Calculated properties

hybrid DFT (HSE06) predicts that NaLi3Cu2N2 (space group Pmm2) has an enthalpy of formation of -0.16 eV per atom.

r2SCAN+rVV10 predicts that PbZn(OH)4 (space group C2) has an enthalpy of formation of -1.21 eV per atom.

r2SCAN+U predicts that Fe3(PO4)2Cl3 (space group P-1) has an enthalpy of formation of -1.83 eV per atom.

r2SCAN+U gives Ra2FePdO6 (space group R3m) an enthalpy of formation of -1.90 eV per atom.